First-principles data

* monoclinic Al2 As4 Sr3 (#15), Cr-on-Al substitution (Cr_{Al}): DFT-HSE06 transition level above valence band (+1/0) 0.07 eV, transition level below conduction band (+1/0) 1.71 eV, transition level above valence band (0/-1) 0.51 eV, transition level below conduction band (0/-1) 1.27 eV, transition level above valence band (-1/-2) 1.26 eV, transition level below conduction band (-1/-2) 0.52 eV
* monoclinic Mg1 O6 P2 (#15), H at an interstitial site (H_{i}): DFT-HSE06 transition level above valence band (+1/-1) 4.60 eV, transition level below conduction band (+1/-1) 3.14 eV